the insertion of BCl into H3C-GeH3; MP2 (PySCF, basis: jun-cc-pV(Q+d)Z); attacker singlet/triplet gap: 219.90 kJ mol⁻¹
Ru (20-21) grain boundary with O at interstitial site 1, substitutional C at the loose site and substitutional S at the tight site; LDA (CP2K, on a learned potential's structure); specific resistance: 1.018 fΩ m²
B for Si in the film (site 2, with 4 Ti and 4 Si as neighbours) at a contact of amorphous Ti0.50Si0.50 on Si, sample 3; r2SCAN (our DFT code, unrelaxed); ΔE_seg (bulk reference): -0.91 eV; electron Schottky barrier shift Δφ_Bn: 0.01 eV
Σ27(115) CSL boundary in elemental Cu; r2SCAN (our DFT code, on a learned potential's structure, mesh ang: 28, transmission mesh ang: 130); specific resistance: 0.083 fΩ m²
P hopping along Si²⁺-O-Si⁴⁺ at a Si(001)/SiO2 interface, model B (across 29: Si-O-Si 160°) with charge +1; HSE06 (VASP, on a learned potential's structure); reaction energy ΔE for the diffusion step: 0.880 eV
substitutional B at Ge site 5, coordinated by 2 Ti, 2 Ge and 2 Si, on the film side of the a-Ti0.50(Si,Ge)0.50/Si0.5Ge0.5 interface (wide sample 9); r2SCAN (VASP, relaxed); ΔE_seg (bulk reference): 0.08 eV; electron Schottky barrier shift Δφ_Bn: 0.012 eV; dopant-induced volume change: -11.9 Å^3
substitutional As on Si site 2 (2 Mo and 3 Si neighbors) in layer 1 of the a-Mo0.33Si0.67/Si interface (sample 1); DFT (r2SCAN); dopant-induced volume change: 4.14 Å^3; energy remaining after the dopant is removed: -4e-05 eV; absolute value of the volume change that persists after the dopant is removed: 0.33 Å^3
oxygen on a monolayer of Pd on Pt(111), after 1000 L of O2 at 250 K; kinetic Monte Carlo on the mean of r2SCAN and BEEF-vdW (remark: a saddle wasn't confirmed); coverage of adsorbed oxygen: 0.18 ML
Σ = 5 (310) boundary in copper containing sulfur in interstitial void 1; LDA (SIESTA, on a learned potential's structure, single-ζ); specific resistance: 0.899 fΩ m²
Ru(10-13) GB with S_i at site 1; PET-MAD (a learned potential); segregation energy per point defect: -0.27 eV; GB expansion e_GB: 0.461 Å
Mo Σ5(310) grain boundary with substitutional C at the tight site; LDA (VASP, on a learned potential's structure, mesh ang: 32); segregation energy per point defect: -2.57 eV
Sn for Si in plane 4 (site 1, with 2 Ge and 2 Si as neighbours) at a contact of amorphous Ti0.50(Si,Ge)0.50 on Si0.5Ge0.5, sample 13; DFT (r2SCAN); dopant-induced volume change: 6.64 Å^3; energy remaining after the dopant is removed: 0.00075 eV; absolute value of the volume change that persists after the dopant is removed: 0.12 Å^3
a Σ9(114) grain boundary in W, second form, with Cl in hole 2 and Cl for its roomy atom; r2SCAN (our DFT code, on a learned potential's structure, mesh ang: 24, spin orbit: True); segregation energy per point defect: -2.92 eV
As-doped a-Hf0.50Si0.50/Si contact (sample 2, dopant on Si site 1 in plane 4, with 4 Si neighbors); DFT (r2SCAN); dopant-induced volume change: 5.18 Å^3; energy remaining after the dopant is removed: 0.00023 eV; absolute value of the volume change that persists after the dopant is removed: 0.16 Å^3
oxygen adlayer formed by exposing Ru(0001) to 1 langmuirs of O2 at 200 K; kinetic Monte Carlo on the mean of r2SCAN and BEEF-vdW; coverage of adsorbed oxygen: 0.28 ML
substitutional sulfur impurity at the a-Ti0.33(Si,Ge)0.67-on-Si0.5Ge0.5 contact (sample 4, atomic plane 3, Si site 2, first shell of 1 Ge and 3 Si); HSE06+SOC; ΔE_seg (bulk reference): -1.25 eV; electron Schottky barrier shift Δφ_Bn: -0.200 eV
oxygen on a monolayer of Hf on Zr on Hf(0001) at +2% strain; the mean of r2SCAN and BEEF-vdW; O adsorption energy at 1/4 ML coverage: -6.36 eV; Φ(1/4 ML) − Φ(clean): -0.25 eV; energy cost of switching the first and second atomic layers with O on the surface: 0.033 eV atom⁻¹
gallium substituted for silicon at site 6 (next to 2 Ti and 4 Si) in atomic layer 2 of wide sample 3 of an amorphous Ti0.50Si0.50 contact on silicon; r2SCAN (VASP, unrelaxed, cutoff ev: 500, datasets: semicore); ΔE_seg (bulk reference): -0.88 eV; electron Schottky barrier shift Δφ_Bn: 0.07 eV
Li jump along the 143° Si(II)–O–Si(II) linkage (no. 15) in Si(001)/SiO2 interface model B with total charge +1; HSE06 (CP2K, on a learned potential's structure); reaction energy ΔE for the diffusion step: -0.100 eV
adsorbed oxygen on a single-layer Co skin on Ni(111) (slab strained by +3%); the mean of r2SCAN and BEEF-vdW; O adsorption energy at 1/4 ML coverage: -2.82 eV; ΔE_ads(O, 1/4 → 1/2 ML): -1.86 eV; differential O adsorption energy from 1/2 to 1 ML: -1.32 eV; Φ(1/4 ML) − Φ(clean): 0.49 eV; vertical vibrational frequency of oxygen at a coverage of 1/4 monolayer: 457 cm^-1; energy cost of switching the first and second atomic layers with O on the surface: 0.051 eV atom⁻¹
adsorbed oxygen on a single-layer Rh skin on Ag(111) (slab strained by -3%); the mean of r2SCAN and BEEF-vdW; O adsorption energy at 1/4 ML coverage: -2.73 eV; Φ(1/4 ML) − Φ(clean): 0.22 eV; energy cost of switching the first and second atomic layers with O on the surface: 0.84 eV atom⁻¹
oxygen adsorbed on Os(0001) strained by -1%; the mean of r2SCAN and BEEF-vdW; O adsorption energy at 1/4 ML coverage: -2.47 eV; vertical vibrational frequency of oxygen at a coverage of 1/4 monolayer: 513 cm^-1; energy cost of switching the first and second atomic layers with O on the surface: 0.00 eV atom⁻¹
Σ9(114) Mo GB co-doped with C at interstitial position 3 and S replacing the Mo atom with the small local volume; r2SCAN (CP2K, on a learned potential's structure, mesh ang: 28, transmission mesh ang: 130); specific resistance: 1.565 fΩ m²
insertion reaction of SiCl2 with the H3Ge-Cl bond; MP2 (PySCF); energy barrier of the insertion reaction: 35.64 kJ mol⁻¹